Computed values

At the r2SCAN+rVV10 level, InMe3 adsorbed on bare tetragonal SrTiO3(001), TiO2-ended (coverage 0.83 per nm², reacted: split into InCH3 (on O) and 2 × CH3 (on Ti), 2 In-C bonds opened) (remark: the real surface's reconstruction is left out) shows a d_min(In_ads-O_surf) of 2.17 Å and a d_min(C_ads-Ti_surf) of 2.12 Å.